Computed values

At the r²SCAN molecular dynamics level, one impact of a neutral 5 eV H atom on clean (111)-oriented copper surface (normally incident on a substrate at 0 K, aimed 0.1 Å off the outermost copper atom, along a line 0.10 Å from top-layer copper and 1.36 Å from copper 2.1 Å beneath the top) (remark: not checked against measurements; one trajectory, not a mean; leaves out the loss to the electrons, which may be larger) shows an exit angle of the reflected H (from the normal) of 17 degrees and a scattering angle of the reflected H (from its incident direction) of 163 degrees.